Computed values

CaGa2SiN4 in I-42m, no. 121, (1 0 0) face, 7.4 Å film by HISS+SOC → electron affinity 4.78 eV
Nb-Mo-W compound Nb2Mo5W in Immm, no. 71 by r²SCAN → avg. distance from W to its 8 NNs 2.762 angstrom
Ti6Ni7Al16 in Fm-3m, Zn substituting for Al (12-fold site), 1 in 16 by r²SCAN+rVV10 → density of states N(E) averaged over approximately EF ± 0.4 eV 0.389 states/eV per atom
Cu2SiS3 in Cmc21, (100) surface, 16.2 Å film by mBEEF → electron affinity 3.48 eV
Nb2CSb in R-3m, no. 166, (11-20) face, 6.5 Å film by HSE → work function φ 4.05 eV
titanium iron cobalt antimonide (Ti2FeCoSb2) in R3m, no. 160 by r²SCAN (remark: doubtful) → C13 83.07 GPa, C33 221.9 GPa, C44 79.04 GPa, maximum site-projected spin moment 1.874 μ_B, νH 0.265, longitudinal wave velocity of the polycrystalline aggregate 5.547 km s⁻¹
magnesium cadmium zinc sulfide (Mg3CdZn2S6) in R3m, no. 160, Va_{Zn}× (site 2 of 2), 48-atom cell, from the pure elements by r²SCAN+rVV10 (remark: doubtful: it includes the strain energy of another functional's geometry) → defect formation enthalpy ΔHf 4.60 eV
H4CrO2Cl2 in C2/m, no. 12, S_{O}, 1 in 6 by SCAN+rVV10 (remark: not the ground state) → net spin magnetisation per cell 12 μ_B, maximum site-projected spin moment 3.716 μ_B
InGaAl2P4 in I-4, Ge substituting for Al (site 2 of 2), 1 in 10 by optB88-vdW (remark: doubtful: it includes the strain energy of another functional's geometry) → substitution energy E_sub 2.39 eV
Li2Ba2PSb in P-6m2, no. 187, (11-20) face, 9.4 Å film by SCAN+rVV10 → electron affinity 2.03 eV
CdSiP2 in I-42d, V substituting for Cd, 1 in 10 by r²SCAN+rVV10 → substitution energy E_sub 0.51 eV
Y5CS5 in P-1, no. 2, Va_{Y}× (site 3 of 3), 33-atom cell by r²SCAN → density of states N(E) averaged over approximately EF ± 0.4 eV 0.024 states/eV per atom